DFT results

Q: What does a mean-field microkinetic model on rev-vdW-DF2 (worse than guessing on published processes) give for thermally driven atomic layer deposition of CoSi₂ on the Si termination of CoSi₂(111) by alternating exposure to Co(iPr-DAB)2 and then Si₃H₈ (doses: 10 Pa for 2 s then 100 Pa for 10 s, with 5 s purges, iPr-dad: 1,4-diisopropyl-1,4-diazabutadiene) (remark: this model missed its lab check; growth from the precursor alone may be false; the model has no sink for the precursor's carbon, so any that stays limits growth; no growth of CoSi2, with solid C favoured; that may be false, as this functional puts deposition too far uphill)?
A: The net Co growth per cycle at 100 °C is 0.00 atoms/nm² and the net Si growth per cycle at 100 °C is 0.00 atoms/nm².